With r2SCAN+U, we obtain for Cs₃NaPu₂Cl₉ (space group P3̄m1) an avg. Bader vol. (Cs) of 41.8 Å3, an avg. Bader vol. (Na) of 8.8 Å3, an avg. Bader vol. (Pu) of 21.6 Å3 and an avg. Bader vol. (Cl) of 36.0 Å3. With r²SCAN, we obtain for PbTaS₂ (space group P6₃/mmc) an avg. Bader vol. (Pb) of 29.5 Å3, an avg. Bader vol. (Ta) of 13.2 Å3 and an avg. Bader vol. (S) of 22.5 Å3. With r²SCAN, we obtain for Ta₃VFe₂ (space group P4/mmm) an avg. Bader vol. (Ta) of 16.1 Å3, an avg. Bader vol. (V) of 12.0 Å3 and an avg. Bader vol. (Fe) of 14.2 Å3. With r2SCAN+rVV10, we obtain for La4Au3Sb8 (space group P-4m2) an avg. Bader vol. (La) of 22.6 Å3, an avg. Bader vol. (Au) of 23.3 Å3 and an avg. Bader vol. (Sb) of 31.2 Å3. With r²SCAN, we obtain for ScAl₃C₃ (space group P6₃/mmc) an avg. Bader vol. (Sc) of 9.3 Å3, an avg. Bader vol. (Al) of 4.3 Å3 and an avg. Bader vol. (C) of 19.7 Å3. Calculations on Y₃Rh₈Sn (space group R3m) with r²SCAN yield an avg. Bader vol. (Y) of 14.3 Å3, an avg. Bader vol. (Rh) of 18.2 Å3 and an avg. Bader vol. (Sn) of 19.8 Å3. Calculations on Y10NiZn3 (space group P63/mmc) with r²SCAN yield an avg. Bader vol. (Y) of 22.3 Å3, an avg. Bader vol. (Ni) of 31.4 Å3 and an avg. Bader vol. (Zn) of 34.3 Å3. Calculations on FeSc₂PuO₈ (space group Cmmm) with r2SCAN+U yield an avg. Bader vol. (Fe) of 8.0 Å3, an avg. Bader vol. (Sc) of 8.5 Å3, an avg. Bader vol. (Pu) of 13.0 Å3 and an avg. Bader vol. (O) of 13.4 Å3. Calculations on Sc2VB6 (space group P6/mmm) with r²SCAN yield an avg. Bader vol. (Sc) of 8.9 Å3, an avg. Bader vol. (V) of 9.5 Å3 and an avg. Bader vol. (B) of 9.3 Å3. Calculations on Sc₉GaAl₂ (space group P4/mmm) with r²SCAN yield an avg. Bader vol. (Sc) of 15.9 Å3, an avg. Bader vol. (Ga) of 35.1 Å3 and an avg. Bader vol. (Al) of 36.6 Å3. With r²SCAN, we obtain for NbNi₉Sn₂ (space group P4/mmm) an avg. Bader vol. (Nb) of 12.1 Å3, an avg. Bader vol. (Ni) of 11.8 Å3 and an avg. Bader vol. (Sn) of 14.9 Å3. Calculations on Zr₅Bi (space group Cmmm) with r²SCAN yield an avg. Bader vol. (Zr) of 21.5 Å3 and an avg. Bader vol. (Bi) of 32.6 Å3. Calculations on VCrAl (space group P3m1) with r²SCAN yield an avg. Bader vol. (V) of 12.9 Å3, an avg. Bader vol. (Cr) of 15.0 Å3 and an avg. Bader vol. (Al) of 13.2 Å3. With r²SCAN, we obtain for SrNiGeN (space group P4/nmm) an avg. Bader vol. (Sr) of 17.1 Å3, an avg. Bader vol. (Ni) of 14.6 Å3, an avg. Bader vol. (Ge) of 16.1 Å3 and an avg. Bader vol. (N) of 17.3 Å3. With r²SCAN, we obtain for Sr3Rh6As5 (space group Pmmn) an avg. Bader vol. (Sr) of 17.3 Å3, an avg. Bader vol. (Rh) of 19.0 Å3 and an avg. Bader vol. (As) of 20.0 Å3. Calculations on Ba₂SiSe₂S₂ (space group P2₁/m) with r2SCAN+rVV10 yield an avg. Bader vol. (Ba) of 26.9 Å3, an avg. Bader vol. (Si) of 6.7 Å3, an avg. Bader vol. (Se) of 38.3 Å3 and an avg. Bader vol. (S) of 30.6 Å3.